DFT results

compound & case & method & remark & result \\
\hline
perovskite SrZrO3 (1 V_Sr + 2 H_i, 8-f.u. supercell) & lowest-energy configuration found, zero stress, space group Pm, pseudocubic axes with a ≤ b ≤ c & DFT (PBEsol) & the same calculation in r2SCAN+rVV10 missed its lab check; the cell is polar, so this may be a frozen ferroelectric's response & ω_soft (E ∥ a) 84 cm⁻¹; ω_soft (E ∥ b) 182 cm⁻¹; soft-mode frequency ω_s in the c direction 129 cm⁻¹; soft-mode fraction of the ionic dielectric constant along a 0.20; relative contribution of the soft mode to the lattice dielectric constant along b 0.14; relative weight of the soft mode in the phonon part of the permittivity (E ∥ c) 0.11 \\
(Nd, Ta) co-doped rutile TiO2 with 1 Nd and 1 Ta on Ti sites in 8 formula units & space group P1, lowest-energy configuration sampled, fully relaxed at zero pressure, a ≤ b in the parent rutile frame & r2SCAN+rVV10 & this method missed its lab check; functionals give different forms of the rutile cell; the cell is polar, so this may be a frozen ferroelectric's response; undoped rutile TiO2 comes out much too soft & ω_soft (E ∥ a) 193 cm⁻¹; soft-mode fraction of the ionic dielectric constant along a 0.35 \\
anatase TiO2 co-doped with 1 Dy on Ti and 1 F on O sites per 16 formula units & lowest-energy configuration found, zero stress, space group Pm, axes of the ideal anatase cell with a ≤ b & DFT (PBEsol) & the same calculation in r2SCAN+rVV10 missed its lab check; functionals give different space groups; the cell is polar, so this may be a frozen ferroelectric's response & ω_soft (E ∥ a) 238 cm⁻¹; ω_soft (E ∥ b) 230 cm⁻¹; soft-mode frequency ω_s in the c direction 278 cm⁻¹; soft-mode fraction of the ionic dielectric constant along a 0.57; relative contribution of the soft mode to the lattice dielectric constant along b 0.35; relative weight of the soft mode in the phonon part of the permittivity (E ∥ c) 0.12 \\
Ruddlesden-Popper phase Ba4Zr3O10 & (001) film, +2% biaxial strain, Cmce, axes of the ideal Ruddlesden-Popper cell with a ≤ b & DFT (PBEsol) & the same calculation in r2SCAN+rVV10 missed its lab check; its symmetry isn't settled; r2SCAN+rVV10 missed a lab check of how strain shifts anatase's soft mode & ω_soft (E ∥ a) 54 cm⁻¹; ω_soft (E ∥ b) 54 cm⁻¹; soft-mode frequency ω_s in the c direction 111 cm⁻¹; soft-mode fraction of the ionic dielectric constant along a 0.62; relative contribution of the soft mode to the lattice dielectric constant along b 0.62; relative weight of the soft mode in the phonon part of the permittivity (E ∥ c) 0.12 \\
(Zn, Ta) co-doped CaTiO3 perovskite (1 Zn and 2 Ta on Ti sites per 8 f.u.) & lowest-energy configuration found, zero stress, space group P1, pseudocubic axes with a ≤ b ≤ c & DFT (PBEsol) & the same calculation in r2SCAN+rVV10 missed its lab check; the cell is polar, so this may be a frozen ferroelectric's response & ω_soft (E ∥ a) 68 cm⁻¹; ω_soft (E ∥ b) 68 cm⁻¹; soft-mode frequency ω_s in the c direction 95 cm⁻¹; soft-mode fraction of the ionic dielectric constant along a 0.28; relative contribution of the soft mode to the lattice dielectric constant along b 0.43; relative weight of the soft mode in the phonon part of the permittivity (E ∥ c) 0.11 \\
periodic (110) heterostructure of alternating B1-phase MgO and ZnO layers & 2 and 1 cation planes in turn, stress-free, space group Immm, pseudocubic axes a ≤ b & DFT-LDA & the same calculation in r2SCAN+rVV10 missed its lab check & ω_soft (E ∥ a) 164 cm⁻¹; ω_soft (E ∥ b) 164 cm⁻¹; soft-mode frequency ω_s in the c direction 234 cm⁻¹; soft-mode fraction of the ionic dielectric constant along a 0.16; relative contribution of the soft mode to the lattice dielectric constant along b 0.16; relative weight of the soft mode in the phonon part of the permittivity (E ∥ c) 0.23 \\